DFT results

| crystal | system | method | remark | Al 2p3/2 relative binding energy (substrate line set to zero) [eV] |
|---|---|---|---|---|
| Al2O3(0001) (α phase, clean surface) | surface Al atom (bonded to 3 O, and to N of the adsorbate; 0.3 Å above the adsorbate-free surface's top heavy atom) beside reacted SiH3(NEt2) (split into C4H12NSi (on Al and O) and H (on Al)), adsorption density 0.73 nm⁻² | HSE06 ΔSCF on r2SCAN+rVV10 geometries | its lab check passed, but had no case like this; other products may be lower | -0.50 |
| bare RuAl(110) | surface Al atom (bonded to 6 Ru and 4 Al, and to Zr of the adsorbate; level with the adsorbate-free surface's top heavy atom) beside intact adsorbed Zr(NMe2)4, coverage 1.00 per nm² | RPBE ΔSCF on r2SCAN+rVV10 geometries | its lab check passed, but had no case like this | 0.21 |